With PBEsol+DMFT at 600 K, paramagnetic, we obtain for manganese metasilicate [C2/c, #15] a largest instantaneous local moment along one axis by DMFT of 4.88 μB, a paramagnet's largest lasting local moment along one axis by DMFT of 4.9 μB and a gap of the paramagnet by DMFT of 4.5 eV.
With PBEsol+DMFT at 600 K, paramagnetic, we obtain for cubic perovskite potassium manganese chloride a largest instantaneous local moment along one axis by DMFT of 4.85 μB, a paramagnet's largest lasting local moment along one axis by DMFT of 4.8 μB and a gap of the paramagnet by DMFT of 4.2 eV.
With PBEsol+DMFT at 600 K, paramagnetic, we obtain for CrGeSbO6 [P42nm, #102] a largest instantaneous local moment along one axis by DMFT of 3.08 μB, a paramagnet's largest lasting local moment along one axis by DMFT of 2.9 μB and a gap of the paramagnet by DMFT of 2.7 eV.